We ran r²SCAN on Ta2Pd9Cu (P4/mmm, no. 123) and found that its interband part of Im ε(ω) at a photon energy of 0.5 eV is 15, its interband part of Im ε(ω) at a photon energy of 0.75 eV is 14, its interband part of Im ε(ω) at a photon energy of 1 eV is 31, its interband part of Im ε(ω) at a photon energy of 1.25 eV is 39, its interband part of Im ε(ω) at a photon energy of 1.5 eV is 40 and its interband part of Im ε(ω) at a photon energy of 2 eV is 41.
When Sc4MgZn3 (R-3m) is calculated with r²SCAN, the interband part of Im ε(ω) at a photon energy of 0.5 eV is 21, the interband part of Im ε(ω) at a photon energy of 0.75 eV is 7.5, the interband part of Im ε(ω) at a photon energy of 1 eV is 14, the interband part of Im ε(ω) at a photon energy of 1.25 eV is 21, the interband part of Im ε(ω) at a photon energy of 1.5 eV is 21 and the interband part of Im ε(ω) at a photon energy of 2 eV is 18.
When Ag3Au8In (P2/m, no. 10) is calculated with r²SCAN, the interband part of Im ε(ω) at a photon energy of 3 eV is 7.6 and the interband part of Im ε(ω) at a photon energy of 5 eV is 4.3.
When Mg5Pd6Bi (Cmmm, no. 65) is calculated with r²SCAN, the interband part of Im ε(ω) at a photon energy of 0.5 eV is 94, the interband part of Im ε(ω) at a photon energy of 0.75 eV is 52, the interband part of Im ε(ω) at a photon energy of 1 eV is 33, the interband part of Im ε(ω) at a photon energy of 1.25 eV is 17, the interband part of Im ε(ω) at a photon energy of 1.5 eV is 12 and the interband part of Im ε(ω) at a photon energy of 2 eV is 10.
We ran r²SCAN on Ti4Ru5In (P4/mmm) and found that its interband part of Im ε(ω) at a photon energy of 3 eV is 26 and its interband part of Im ε(ω) at a photon energy of 5 eV is 14.
We ran r2SCAN+rVV10 on Y4BiTe2Se (P2/m, no. 10) and found that its interband part of Im ε(ω) at a photon energy of 0.5 eV is 31, its interband part of Im ε(ω) at a photon energy of 0.75 eV is 16, its interband part of Im ε(ω) at a photon energy of 1 eV is 19, its interband part of Im ε(ω) at a photon energy of 1.25 eV is 11, its interband part of Im ε(ω) at a photon energy of 1.5 eV is 6.9 and its interband part of Im ε(ω) at a photon energy of 2 eV is 5.4.
When WIr2 (Pnma, no. 62) is calculated with r²SCAN, the interband part of Im ε(ω) at a photon energy of 0.5 eV is 89, the interband part of Im ε(ω) at a photon energy of 0.75 eV is 69, the interband part of Im ε(ω) at a photon energy of 1 eV is 47, the interband part of Im ε(ω) at a photon energy of 1.25 eV is 34, the interband part of Im ε(ω) at a photon energy of 1.5 eV is 33 and the interband part of Im ε(ω) at a photon energy of 2 eV is 34.
When Mo2Ni9Zn (P4/mmm, no. 123) is calculated with r²SCAN, the interband part of Im ε(ω) at a photon energy of 0.5 eV is 57, the interband part of Im ε(ω) at a photon energy of 0.75 eV is 64, the interband part of Im ε(ω) at a photon energy of 1 eV is 58, the interband part of Im ε(ω) at a photon energy of 1.25 eV is 55, the interband part of Im ε(ω) at a photon energy of 1.5 eV is 56 and the interband part of Im ε(ω) at a photon energy of 2 eV is 41.
We ran r²SCAN on Sc2RhSi (Amm2, no. 38) and found that its interband part of Im ε(ω) at a photon energy of 0.5 eV is 63, its interband part of Im ε(ω) at a photon energy of 0.75 eV is 39, its interband part of Im ε(ω) at a photon energy of 1 eV is 41, its interband part of Im ε(ω) at a photon energy of 1.25 eV is 34, its interband part of Im ε(ω) at a photon energy of 1.5 eV is 24 and its interband part of Im ε(ω) at a photon energy of 2 eV is 16.
We ran r²SCAN on Hf2Ta2AlC3 (P63/mmc, no. 194) and found that its interband part of Im ε(ω) at a photon energy of 3 eV is 16 and its interband part of Im ε(ω) at a photon energy of 5 eV is 9.8.
We ran r²SCAN on ordered Ta0.5Nb0.5Mo2 (Cmmm, no. 65) and found that its interband part of Im ε(ω) at a photon energy of 3 eV is 23 and its interband part of Im ε(ω) at a photon energy of 5 eV is 20.
When SrCaNi3 (P3m1, no. 156) is calculated with r2SCAN+rVV10, the interband part of Im ε(ω) at a photon energy of 3 eV is 7.0 and the interband part of Im ε(ω) at a photon energy of 5 eV is 3.2.
We ran r²SCAN on Ca5Bi (Cmmm) and found that its interband part of Im ε(ω) at a photon energy of 0.5 eV is 25, its interband part of Im ε(ω) at a photon energy of 0.75 eV is 20, its interband part of Im ε(ω) at a photon energy of 1 eV is 23, its interband part of Im ε(ω) at a photon energy of 1.25 eV is 22, its interband part of Im ε(ω) at a photon energy of 1.5 eV is 17 and its interband part of Im ε(ω) at a photon energy of 2 eV is 10.
When In6SnBi2 (C2/m) is calculated with r2SCAN+rVV10, the interband part of Im ε(ω) at a photon energy of 0.5 eV is 162, the interband part of Im ε(ω) at a photon energy of 0.75 eV is 92, the interband part of Im ε(ω) at a photon energy of 1 eV is 68, the interband part of Im ε(ω) at a photon energy of 1.25 eV is 57, the interband part of Im ε(ω) at a photon energy of 1.5 eV is 50 and the interband part of Im ε(ω) at a photon energy of 2 eV is 24.
When Sr2Rh4GaSb3 (P-4m2) is calculated with r²SCAN, the interband part of Im ε(ω) at a photon energy of 0.5 eV is 75, the interband part of Im ε(ω) at a photon energy of 0.75 eV is 40, the interband part of Im ε(ω) at a photon energy of 1 eV is 33, the interband part of Im ε(ω) at a photon energy of 1.25 eV is 24, the interband part of Im ε(ω) at a photon energy of 1.5 eV is 18 and the interband part of Im ε(ω) at a photon energy of 2 eV is 12.
When Y2MnAl3 (R-3m, no. 166) is calculated with r²SCAN, the interband part of Im ε(ω) at a photon energy of 0.5 eV is 59, the interband part of Im ε(ω) at a photon energy of 0.75 eV is 45, the interband part of Im ε(ω) at a photon energy of 1 eV is 36, the interband part of Im ε(ω) at a photon energy of 1.25 eV is 24, the interband part of Im ε(ω) at a photon energy of 1.5 eV is 24 and the interband part of Im ε(ω) at a photon energy of 2 eV is 18.